Computed values

The reaction [C4H9S]* + Hf(NEtMe)4 → NEtMe* + [C4H9S]Hf(NEtMe)3* (Hf(NEtMe)4 = tetrakis(ethylmethylamido)hafnium) at a full inhibitor layer of butanethiol (bound by BuSH → C4H9S* + ½ H2; 6.1 per nm²), less one molecule per cell, on bare Cu(111) (1.48 nm² cell, gas at 10 Pa) was studied in transition-state theory on r2SCAN+rVV10 (remark: not checked against measurements; a higher saddle may lie on the way; a surface atom is drawn up, over an unknown barrier; an inhibitor lifts off the surface, over an unknown barrier; an unconfirmed saddle; with estimated vibrations), where its log10(ν / s⁻¹) of the reaction out of the adsorbed state at 250 °C equals 12.4 and its decadic logarithm of the rate coefficient in s⁻¹ for reaction out of the adsorbed state at 250 °C equals -13.9. The reaction Hf(NMe2)4 → Hf(NMe2)3* + NMe2* (Hf(NMe2)4 = tetrakis(dimethylamido)hafnium) at a full inhibitor layer of (dimethylamino)trimethylsilane (bound by SiMe3(NMe2) → SiC5H14N* + ½ H2; 2.0 per nm²) on bare molybdenum(110) (A = 1.54 nm², P = 10 Pa) was studied in transition-state theory on r2SCAN+rVV10 (remark: not checked against measurements; the inhibitors move aside, over an unknown barrier; with estimated vibrations), where its log10(ν / s⁻¹) of the reaction out of the adsorbed state at 250 °C equals 9.0 and its decadic logarithm of the rate coefficient in s⁻¹ for reaction out of the adsorbed state at 250 °C equals -2.5. Within transition-state theory on r2SCAN+rVV10, the reaction Mo(cht)(CO)2* + H2 → Mo(cht)(CO)(H2)* + CO on NH2/NH-terminated amorphous Si3N4 (4.3 and 4.3 groups/nm², respectively) following the adsorption step Mo(cht)(CO)3 → Mo(cht)(CO)2* + CO (A = 1.16 nm², P = 10 Pa) (remark: not checked against measurements; its edge-sharing tetrahedra may be unusually reactive; one patch of a glass that a learned potential made; the slab has a lower form; with estimated vibrations) is found to have a log10(ν / s⁻¹) of the reaction out of the adsorbed state at 250 °C of 11.6 and a decadic logarithm of the rate coefficient in s⁻¹ for reaction out of the adsorbed state at 250 °C of -7.6. Within transition-state theory on r2SCAN+rVV10, the reaction [C4H9S]* + Hf(OtBu)4 → OtBu* + [C4H9S]Hf(OtBu)3 (Hf(OtBu)4 = tetrakis(tert-butoxo)hafnium) at a full inhibitor layer of butanethiol (bound by BuSH → C4H9S* + ½ H2; 5.7 per nm²) on bare ruthenium(0001) (A = 1.57 nm², P = 10 Pa) (remark: not checked against measurements; a surface atom is drawn up, over an unknown barrier; an inhibitor lifts off the surface, over an unknown barrier; from a constrained structure, not a true saddle; with estimated vibrations) is found to have a log10(ν / s⁻¹) of the reaction out of the adsorbed state at 250 °C of 11.8 and a decadic logarithm of the rate coefficient in s⁻¹ for reaction out of the adsorbed state at 250 °C of -66.4. The reaction C-H* + RuO4 → C-(RuO4·H)* at a full inhibitor layer of 1,3-dimethylimidazol-2-ylidene (bound by IMe + H* → C5H9N2*; 0.7 per nm²) on methyl-functionalized amorphous SiO2 (model of SiOCH) with 2.8 Si-CH3/nm² and 1.4 OH/nm² (A = 1.45 nm², P = 10 Pa) was studied in transition-state theory on r2SCAN+rVV10 (remark: not checked against measurements; an unconfirmed saddle; one patch of a glass that a learned potential made; the slab may have a lower form; with estimated vibrations), where its log10(ν / s⁻¹) of the reaction out of the adsorbed state at 250 °C equals 11.4 and its decadic logarithm of the rate coefficient in s⁻¹ for reaction out of the adsorbed state at 250 °C equals 0.9. Within transition-state theory on r2SCAN+rVV10, the reaction HfCp(NMe2)3 → Hf(C5H5)(NMe2)2* + NMe2* (HfCp(NMe2)3 = (cyclopentadienyl)tris(dimethylamido)hafnium) at a full inhibitor layer of pyridine (bound by pyridine → C5H4N* + ½ H2; 4.7 per nm²) on bare tungsten(110) (A = 1.48 nm², P = 10 Pa) (remark: not checked against measurements; from a constrained structure, not a true saddle; with estimated vibrations) is found to have a log10(ν / s⁻¹) of the reaction out of the adsorbed state at 250 °C of 8.2 and a decadic logarithm of the rate coefficient in s⁻¹ for reaction out of the adsorbed state at 250 °C of -43.0. Within transition-state theory on r2SCAN+rVV10, the reaction [C2H3O2]* + HfCp2Me2 → Me* + [C2H3O2]Hf(C5H5)2Me* (HfCp2Me2 = bis(cyclopentadienyl)dimethylhafnium) at a full inhibitor layer of acetic acid (bound by AcOH + OH* → C2H3O2* + H2O; 6.7 per nm²), less one molecule per cell, on amorphous HfO2 with 6.7 OH per nm² (1.19 nm² cell, gas at 10 Pa) (remark: not checked against measurements; an unconfirmed saddle; one patch of a glass that a learned potential made; with estimated vibrations) is found to have a log10(ν / s⁻¹) of the reaction out of the adsorbed state at 250 °C of 11.6 and a decadic logarithm of the rate coefficient in s⁻¹ for reaction out of the adsorbed state at 250 °C of -3.6. Within transition-state theory on r2SCAN+rVV10, the reaction O-[C3H9Si]* + MoF6 → O-MoF5* + [C3H9Si]F at a full inhibitor layer of (dimethylamino)trimethylsilane (bound by SiMe3(NMe2) + H* → SiC3H9* + C2H7N; 2.7 per nm²), less one molecule per cell, on amorphous Al2O3 with 7.2 OH per nm² (1.11 nm² cell, gas at 10 Pa) (remark: not checked against measurements; an unconfirmed saddle; one patch of a glass that a learned potential made; the slab has a lower form; with estimated vibrations) is found to have a log10(ν / s⁻¹) of the reaction out of the adsorbed state at 400 °C of 13.2 and a decadic logarithm of the rate coefficient in s⁻¹ for reaction out of the adsorbed state at 400 °C of 4.8. Within transition-state theory on r2SCAN+rVV10, the reaction O-[C4H12NSi]* + Ru(EtCp)2 → O-Ru(EtCp)* + [C4H12NSi]EtCp* (Ru(EtCp)2 = bis(ethylcyclopentadienyl)ruthenium) at a full inhibitor layer of bis(dimethylamino)dimethylsilane (bound by SiMe2(NMe2)2 + H* → SiC4H12N* + C2H7N; 2.3 per nm²), less one molecule per cell, on hydroxylated ZrO2(-111) in the monoclinic phase, with 4.5 bridging OH/nm² (A = 1.33 nm², P = 10 Pa) (remark: not checked against measurements; from a constrained structure, not a true saddle; with estimated vibrations) is found to have a log10(ν / s⁻¹) of the reaction out of the adsorbed state at 250 °C of 12.5 and a decadic logarithm of the rate coefficient in s⁻¹ for reaction out of the adsorbed state at 250 °C of -53.2. Within transition-state theory on r2SCAN+rVV10, the reaction MoF6 → MoF5* + F* at a full inhibitor layer of butylphosphonic acid (bound by BuPO3H2 → PC4H10O3* + ½ H2; 5.6 per nm²) on TiN(100) (clean surface) (A = 1.78 nm², P = 10 Pa) (remark: not checked against measurements; from a constrained structure, not a true saddle; its electronic state is in doubt; the adsorbed precursor is ionized, so this holds only at about one per cell; with estimated vibrations) is found to have a log10(ν / s⁻¹) of the reaction out of the adsorbed state at 400 °C of 10.8 and a decadic logarithm of the rate coefficient in s⁻¹ for reaction out of the adsorbed state at 400 °C of -34.8. Within transition-state theory on r2SCAN+rVV10, the reaction O-[C3H9Si]* + Hf(NMe2)4 → O-Hf(NMe2)3* + [C3H9Si]NMe2 (Hf(NMe2)4 = tetrakis(dimethylamido)hafnium) at a full inhibitor layer of (dimethylamino)trimethylsilane (bound by SiMe3(NMe2) + H* → SiC3H9* + C2H7N; 3.9 per nm²), less one molecule per cell, on amorphous Ta2O5 surface bearing 4.7 OH groups per nm² (A = 1.27 nm², P = 10 Pa) (remark: not checked against measurements; from a constrained structure, not a true saddle; one patch of a glass that a learned potential made; the slab has a lower form; with estimated vibrations) is found to have a log10(ν / s⁻¹) of the reaction out of the adsorbed state at 250 °C of 9.7 and a decadic logarithm of the rate coefficient in s⁻¹ for reaction out of the adsorbed state at 250 °C of -8.4. The reaction Hf(NMe2)4 → Hf(NMe2)3* + NMe2* (Hf(NMe2)4 = tetrakis(dimethylamido)hafnium) at a full inhibitor layer of bis(dimethylamino)dimethylsilane (bound by SiMe2(NMe2)2 + H* → SiC4H12N* + C2H7N; 1.4 per nm²) on Cu2O(100) with 5.6 bridging OH/nm² (model of native copper oxide) (A = 1.43 nm², P = 10 Pa) was studied in transition-state theory on r2SCAN+rVV10 (remark: not checked against measurements; from a constrained structure, not a true saddle; with estimated vibrations), where its log10(ν / s⁻¹) of the reaction out of the adsorbed state at 250 °C equals 9.9 and its decadic logarithm of the rate coefficient in s⁻¹ for reaction out of the adsorbed state at 250 °C equals -11.3.